Simulation summary

formula & symmetry & system & method & remark & result \\
\hline
ordered ZrAl₀.₅In₀.₅ & Pmmm & - & WC & - & N(E) within ~0.2 eV of EF 0.747 states/eV per atom; Fermi velocity averaged over the Fermi surface 3.941 10⁵ m/s \\
Y₂B & R3̄m & at the lattice parameters of Y₂C & r2SCAN meta-GGA & - & mean nearest-neighbor separation 2.571 Å; B-site bond length averaged over the 6 nearest neighbours 2.571 Å \\
Bi₄S₃O₄ & Amm2 & - & DFT-LDA & - & V/N 18 Å^3/atom \\
SnTiS₃Se & Pm & - & OFR2 & - & N(E) within ~0.2 eV of EF 0.245 states/eV per atom \\
BiZn₄CsAs₂ & P4/mmm & at 2 gigapascals & optB88-vdW & - & V/N 24 Å^3/atom \\
AgAuTa & P4/nmm & - & r2SCAN-L & - & N(E) within ~0.2 eV of EF 0.419 states/eV per atom \\
Sr₂BaH₃O₃Br₃ & R3 & - & MACE-MPA-0 (machine-learned potential) & - & enthalpy of formation -2.2 eV atom⁻¹ \\
rhenium diboride & R3̄m & (101̄0)-plane biaxial strain: -0.8% & PET-OMAD-S (machine-learned potential) & - & energy relative to the unstrained structure 2.533 meV per atom; mean in-plane stress (negative in compression) -5.724 GPa \\
BiIrTi & F4̄3m & - & WC & - & enthalpy of formation -0.5 eV atom⁻¹ \\
BaKAs & F4̄3m & - & PET-OMat-S (machine-learned potential) & - & lowest zone-centre optic mode frequency (negative when imaginary) 100.2 cm⁻¹ \\
Lu3GaAlN5 & I4mm & - & MS-B86bl & - & enthalpy of formation -1.0 eV atom⁻¹ \\
Cd₂SbI & I4̄2d & - & DFT (PBEsol) & doubtful & mh* (harmonic average over directions) 0.593 m_e \\
Cu2TlAlSe3S & P1 & - & DFT (PBEsol) & - & bulk modulus K 66 GPa \\
Sn₆SiO₈ & F4̄3m & - & DFT (PBEsol) & without LO-TO splitting & highest phonon wavenumber at q = 0 (without LO–TO splitting) 828 cm⁻¹ \\
Al₂Cu₂Pd₂TiTa & P4̄m2 & - & DFT (PBEsol) & - & bulk modulus K 174 GPa \\
ordered In₀.₅Ga₀.₅Sb & Pmm2 & - & DFT (PBEsol) & without LO-TO splitting & highest phonon wavenumber at q = 0 (without LO–TO splitting) 157 cm⁻¹ \\
Bi₃Sb₂Se & P3̄m1 & at the lattice parameters of Bi₃Sb₂Te & BEEF-vdW & - & N(E) within ~0.2 eV of EF 0.721 states/eV per atom \\
Cd₃PbSe₃Te & Pmm2 & (010)-plane biaxial strain: +1.5% & r2SCAN meta-GGA & - & maximum first-shell bond length around selenium 2.988 Å; ε⊥ (normal to the (010) plane) -1.809 % \\
LaAu4Ag2 & I4/mmm & - & PET-MAD-S 1.6 (machine-learned potential) & without LO-TO splitting & highest phonon wavenumber at q = 0 (without LO–TO splitting) 197 cm⁻¹ \\
Li₂KCsS₂ & P4mm & - & DFT (PBEsol) & - & total (electronic + ionic) dielectric constant 9 \\
Mo₅Ta & Cmmm & at 5 gigapascals & DFT-LDA & - & N(E) within ~0.2 eV of EF 0.510 states/eV per atom \\
Au₃Sc₄ & R3̄m & - & DFT (PBEsol) & - & lowest zone-centre optic mode frequency (negative when imaginary) 53.44 cm⁻¹; phonon-induced electrical resistivity parallel to the basal plane at 300 K 115.8 μΩ cm; phonon-induced electrical resistivity in the c direction at 300 K 161.1 μΩ cm; dimensionless electron–phonon coupling λel-ph 0.720; electron mean free path (EMFP) at 300 K 1.554 nm \\
Rb₂FrI₂Br & Cm & - & DD-RSH-CAM+SOC & - & computed energy gap 6.1 eV \\
LuScAl4S8 & C2/m & on the lattice of LuScIn4S8 & r2SCAN meta-GGA & without LO-TO splitting & highest phonon wavenumber at q = 0 (without LO–TO splitting) 294 cm⁻¹ \\